Simulation summary

DFT-r2SCAN gives a neutral Mo monovacancy in MoPtNi2 (I4/mmm) (32-atom supercell, referenced to the pure elements) an E_f of 1.0 eV.

optPBE-vdW predicts that Mg replacing Cu in Sr2CuZn2Sb3 (P63/mmc) (1 in every 6 substituted) has a ΔE_sub of 0.4 eV.

optPBE-vdW predicts that a neutral N monovacancy (site 2 of 8) in In3GaAl4N8 (Cm) (32-atom supercell, referenced to the pure elements) (remark: doubtful: it includes the strain energy of another functional's geometry) has an E_f of 3.8 eV.

DFT-r2SCAN gives the (110) facet of RuIr3 (P4/mmm) (5.7 Å thick film) (remark: doubtful) a density of electronic states g(E) within roughly 0.2 eV on either side of the Fermi level of 1.213 states/eV per atom.